Calculated properties

| Formula | Space group | Case | Theory | Result |
|---|---|---|---|---|
| Au$_3$Ag$_2$ | Immm | (0 0 1) surface plane, 14.3 Å film | GGA-PBEsol | ⟨d$_{NN}$⟩ 2.821 angstrom; separation of the film's two opposite outermost atomic planes 12.78 angstrom; separation of the closest pair of atoms 2.796 angstrom |
| scheelite-type NaReO$_4$ | - | (0 0 1) surface plane, 5.8 Å film | r²SCAN | ⟨d$_{NN}$⟩ 1.856 angstrom; separation of the film's two opposite outermost atomic planes 4.900 angstrom; separation of the closest pair of atoms 1.729 angstrom |
| NiFe | P$\bar{6}$m2 | (11$\bar{2}$0) surface plane, 6.2 Å film | GGA-PBEsol | ⟨d$_{NN}$⟩ 2.408 angstrom; separation of the film's two opposite outermost atomic planes 4.897 angstrom; separation of the closest pair of atoms 2.396 angstrom |
| IrTe$_2$ | C2/m | (1 0 0) surface plane, 10.1 Å film | GGA-PBE | ⟨d$_{NN}$⟩ 2.610 angstrom; separation of the film's two opposite outermost atomic planes 8.527 angstrom; separation of the closest pair of atoms 2.555 angstrom |
| PtCu | - | (11$\bar{2}$0) surface slab, about 10 Å thick ({110} on the underlying cubic axes), with Ag for the outermost Cu | GGA-PBE | ⟨d$_{NN}$⟩ 2.660 angstrom; vertical height h between the lowest and highest atoms 8.697 angstrom; d$_{NN}$ between a substituted site and the rest of the film 2.699 angstrom |
| NiAuSn$_8$ | C222 | (0 1 0) surface plane, 11.6 Å film | GGA-PBE | ⟨d$_{NN}$⟩ 2.728 angstrom; separation of the film's two opposite outermost atomic planes 8.604 angstrom; separation of the closest pair of atoms 2.657 angstrom |
| WRuO4 | Cmmm | (100) surface, 10.1 Å film | GGA-PBEsol | ⟨d$_{NN}$⟩ 1.915 angstrom; separation of the film's two opposite outermost atomic planes 9.731 angstrom; separation of the closest pair of atoms 1.788 angstrom |
| Mn$_2$Co | Fmmm | (0 0 1) surface plane, 12.0 Å film | GGA-PBEsol | ⟨d$_{NN}$⟩ 2.386 angstrom; separation of the film's two opposite outermost atomic planes 9.999 angstrom; separation of the closest pair of atoms 2.378 angstrom |
| BaSn | Cmcm | (0 0 1) surface plane, 9.5 Å film | GGA-PBE | ⟨d$_{NN}$⟩ 3.305 angstrom; separation of the film's two opposite outermost atomic planes 7.430 angstrom; separation of the closest pair of atoms 2.917 angstrom |
| BeO | P42/mnm | (001) surface, 8.1 Å film | r²SCAN | ⟨d$_{NN}$⟩ 1.571 angstrom; separation of the film's two opposite outermost atomic planes 6.665 angstrom; separation of the closest pair of atoms 1.550 angstrom |
| W$_4$Cr | R$\bar{3}$m | (0001) surface plane, 9.0 Å film | GGA-PBE | ⟨d$_{NN}$⟩ 2.565 angstrom; separation of the film's two opposite outermost atomic planes 7.712 angstrom; separation of the closest pair of atoms 2.478 angstrom |
| MgZn3O4 | P3m1 | (11-20) surface, 4.9 Å film | GGA-PBEsol | ⟨d$_{NN}$⟩ 1.899 angstrom; separation of the film's two opposite outermost atomic planes 3.290 angstrom; separation of the closest pair of atoms 1.854 angstrom |
| Hf$_2$CN | C2/m | (0 1 0) surface plane, 8.1 Å film | GGA-PBE | ⟨d$_{NN}$⟩ 2.199 angstrom; separation of the film's two opposite outermost atomic planes 6.486 angstrom; separation of the closest pair of atoms 2.135 angstrom |
| HgGeBr6 | - | sheet | GGA-PBEsol | ⟨d$_{NN}$⟩ 2.533 angstrom; vertical height h between the lowest and highest atoms 2.966 angstrom; a 6.738 angstrom; mean nearest-neighbour (NN) separation for bromine 2.495 angstrom |
| EuS | Fm$\bar{3}$m | (0 0 1) surface plane, 11.4 Å film | GGA-PBEsol | ⟨d$_{NN}$⟩ 2.820 angstrom; separation of the film's two opposite outermost atomic planes 8.664 angstrom; separation of the closest pair of atoms 2.783 angstrom |
| HfZrC2 | R-3m | (11-20) surface, 6.6 Å film | GGA-PBE | ⟨d$_{NN}$⟩ 2.172 angstrom; separation of the film's two opposite outermost atomic planes 4.726 angstrom; separation of the closest pair of atoms 2.156 angstrom |
| HfTiO$_4$ | P2$_1$ | (1 0 0) surface plane, 9.9 Å film | GGA-PBE | ⟨d$_{NN}$⟩ 1.949 angstrom; separation of the film's two opposite outermost atomic planes 9.172 angstrom; separation of the closest pair of atoms 1.786 angstrom |
| CdCu2 | I4/mmm | (110) surface, 6.5 Å film | GGA-PBE | ⟨d$_{NN}$⟩ 2.569 angstrom; separation of the film's two opposite outermost atomic planes 4.719 angstrom; separation of the closest pair of atoms 2.469 angstrom |
| MoRu | P$\bar{6}$m2 | (11$\bar{2}$0) surface plane, 8.2 Å film | GGA-PBEsol | ⟨d$_{NN}$⟩ 2.569 angstrom; separation of the film's two opposite outermost atomic planes 6.593 angstrom; separation of the closest pair of atoms 2.533 angstrom |
| Fe$_4$Co | I4/m | (1 1 0) surface plane, 9.0 Å film | GGA-PBE | ⟨d$_{NN}$⟩ 2.433 angstrom; separation of the film's two opposite outermost atomic planes 7.933 angstrom; separation of the closest pair of atoms 2.383 angstrom |
| ZnSiO3 | C2/m | (100) surface, 17.6 Å film | GGA-PBEsol | ⟨d$_{NN}$⟩ 1.800 angstrom; separation of the film's two opposite outermost atomic planes 16.99 angstrom; separation of the closest pair of atoms 1.652 angstrom |
| CaGa2GeTe | P63mc | (11-20) surface, 6.4 Å film | GGA-PBE | ⟨d$_{NN}$⟩ 2.668 angstrom; separation of the film's two opposite outermost atomic planes 4.778 angstrom; separation of the closest pair of atoms 2.392 angstrom |
| TlAlPAs | Pm | (0 1 0) surface plane, 10.4 Å film | GGA-PBE | ⟨d$_{NN}$⟩ 2.460 angstrom; separation of the film's two opposite outermost atomic planes 8.857 angstrom; separation of the closest pair of atoms 2.334 angstrom |
| FeB-type HfSi | - | (0 0 1) surface plane, 7.8 Å film | GGA-PBEsol | ⟨d$_{NN}$⟩ 2.539 angstrom; separation of the film's two opposite outermost atomic planes 6.786 angstrom; separation of the closest pair of atoms 2.412 angstrom |